First-principles data

Formula; Space group; System; Method; Remark; Result
Al2 Au1; No. 225; substitutional Zr on the Al site; PBEsol on r2SCAN geometries; not checked against measurements; solution energy (against bulk Zr and bulk Al) 0.68 eV
bare Ru(0001) surface; -; band of the antisymmetric C-H stretch of CH3 bonded to O (2 modes per cell) at the reacting site before the step OMe* + H* → MeOH (earlier: MeOH dissociates at a bond to H), 1.0 nm² cell; rev-vdW-DF2; not checked against measurements; infrared intensity (per cell, field normal to the surface) 0.0 km/mol